Computed values

Calculations on the gas-phase protolysis Pt(acac)2 + N2H4 → Pt(NH2NH)(acac) + Hacac (Hacac: acetylacetone (enol), acac: acetylacetonate) with ωB97X-D3(BJ) yield a newly formed Pt–N bond distance in product 1 of 2.00 Å, a MBO of the newly formed Pt–N bond in product 1 of 1.54, a partial atomic charge (Hirshfeld) on Pt in product 1 of 0.24 e, a d(H–O) of the new bond in the second product of 1.01 Å and a H–O Mayer bond order in the second product (new bond) of 0.86.